Compound, Space group, Case, Method, Remark, Density of electronic states g(E) within roughly 0.2 eV on either side of the Fermi level [states/eV per atom]
Zn2In3, -, "(100) film, about 11 Å thick, with Al for the outermost In", r²SCAN, doubtful, 0.447
Ag1 La1 Y1 Zn1, #216, "(110) face, 7.7 Å thick film", HSEsol, -, 0.880
In1 Pt5, -, "film, in (010) orientation,, thickness ≈ 12 Å, Cu substituted for the outermost Pt", HSE, -, 0.339
Nb3Pd, Cmmm, "(010) surface, 8.7 Å film", r2SCAN+SOC, -, 0.997